Simulation summary

DFT (r2SCAN) predicts that NaAuBaTeSe in P2 (-2.4% axial strain along [010] at fixed cross-section) has a lowest optical phonon at the zone centre (negative if imaginary) of 37.42 cm⁻¹, a mean electronic relative permittivity of 5.492 and a long-wavelength refractive index (mean over directions) of 2.344.

DFT (r2SCAN) gives Cs$_2$La$_2$ZnCdSe$_6$ in Amm2 a mean electron effective mass of 0.32 m_e.